DFT results

Formula & Symmetry & Case & Functional & Remark & Highest phonon wavenumber at q = 0 (without LO–TO splitting) [cm⁻¹] \\
\hline
Ba$_{2}$AgAs & R$\bar{3}$m, No. 166 & - & DFT (PBEsol) & without LO-TO splitting & 128 \\
ordered Cd$_{0.25}$Mg$_{0.75}$O & P$\bar{4}$m2, No. 115 & - & DFT (PBEsol) & without LO-TO splitting & 612 \\
RbAsCl$_{3}$F & P1, No. 1 & - & hybrid DFT (HSE06) & without LO-TO splitting & 642 \\
Hg$_{3}$STe$_{2}$ & Imm2, No. 44 & in the unit cell of Cd$_{3}$STe$_{2}$ & DFT (PBEsol) & without LO-TO splitting & 250 \\
Fr$_{2}$ScInI$_{6}$ & Fm$\bar{3}$m, No. 225 & - & DFT (r2SCAN) & without LO-TO splitting & 193 \\
NaInSe$_{2}$ & P$\bar{3}$m1, No. 164 & (0001) biaxial strain, ε = -3% & DFT (PBEsol) & without LO-TO splitting & 220 \\
PdAu$_{2}$Zn$_{2}$ & R$\bar{3}$m, No. 166 & (0001) biaxial strain, ε = -1% & DFT (PBEsol) & without LO-TO splitting & 197 \\
SrAg$_{4}$P$_{2}$ & R$\bar{3}$m, No. 166 & - & DFT (PBEsol) & without LO-TO splitting & 236 \\
Hf$_{4}$Au$_{4}$InGa$_{3}$ & P$\bar{4}$3m, No. 215 & at p = 4 GPa & DFT (PBEsol) & without LO-TO splitting & 205 \\
ω-tantalum & P6/mmm, No. 191 & - & BLYP & without LO-TO splitting & 134 \\
ordered Si$_{0.5}$Ge$_{0.1}$Sn$_{0.4}$ & I$\bar{4}$m2, No. 119 & at p = 8 GPa & PET-OMat-S (machine-learned potential) & without LO-TO splitting & 393 \\
Cu2SbPS8 & C2 & - & r²SCAN+D3(BJ) & without LO-TO splitting & 608 \\
SnPtS$_{4}$ & P$\bar{3}$m1, No. 164 & - & rev-vdW-DF2 & without LO-TO splitting & 343 \\
SrMgPt$_{2}$Ga$_{4}$ & Amm2, No. 38 & - & DFT (PBEsol) & without LO-TO splitting & 215 \\
MnAu$_{2}$Ga & Fm$\bar{3}$m, No. 225 & +1.2% [110] uniaxial strain & hybrid DFT (HSE06) & without LO-TO splitting & 172 \\
LaPdAs & P6$_{3}$/mmc, No. 194 & - & hybrid DFT (HSE06) & without LO-TO splitting & 205 \\
WRuSiGe$_{3}$ & Cm, No. 8 & - & PET-OMAD-S (machine-learned potential) & without LO-TO splitting & 343 \\
Li$_{2}$BaSrSb$_{2}$ & P$\bar{3}$m1, No. 164 & - & AM05 & without LO-TO splitting & 348 \\
Sn3NO4F3 & R3 & - & DFT (PBEsol) & without LO-TO splitting & 1329 \\
AgHgAsO4 & I-4 & - & DFT (PBEsol) & without LO-TO splitting & 755 \\
NaHS & I4/m & -2.4% biaxial strain in the (001) plane & DFT (PBEsol) & without LO-TO splitting & 2236 \\
Ca$_{4}$SeS$_{2}$Te & Pmmm, No. 47 & - & PET-MAD-S 1.6 (machine-learned potential) & without LO-TO splitting & 271 \\
Zn5S2Te3 & I-4m2 & - & PET-OMAD-S (machine-learned potential) & without LO-TO splitting & 281 \\
Mg$_{2}$Al$_{2}$Te$_{4}$Se & P$\bar{3}$m1, No. 164 & -0.5% [1$\bar{1}$00] uniaxial strain & PET-OMAD-S+D3(BJ) (machine-learned potential) & without LO-TO splitting & 418 \\
MgGe4Se5 & C2/m & - & DFT (PBEsol) & without LO-TO splitting & 226 \\
Ca$_{6}$Se$_{3}$S$_{2}$ & C2/m, No. 12 & - & DFT (PBEsol) & without LO-TO splitting & 249 \\
FrK$_{3}$Br$_{4}$ & Cmmm, No. 65 & - & hybrid DFT (HSE06) & without LO-TO splitting & 123 \\
ordered Cs$_{0.5}$Na$_{0.5}$Cl & P4/nmm, No. 129 & - & DFT (LDA) & without LO-TO splitting & 265 \\
zirconium dialuminide & P6/mmm, No. 191 & -4.5% [1$\bar{1}$00] uniaxial strain & AM05 & without LO-TO splitting & 458 \\
bismuth oxytelluride & I4/mmm, No. 139 & (001) biaxial strain, ε = +0.8% & MACE-MPA-0 (machine-learned potential) & without LO-TO splitting & 389 \\
Cs$_{2}$NaInH$_{6}$ & Fm$\bar{3}$m, No. 225 & at p = 3 GPa & r²SCAN+D3(BJ)-ATM & without LO-TO splitting & 1447 \\
ordered CdS$_{0.75}$Te$_{0.25}$ & Cmmm, No. 65 & - & SevenNet-0 (machine-learned potential) & without LO-TO splitting & 235 \\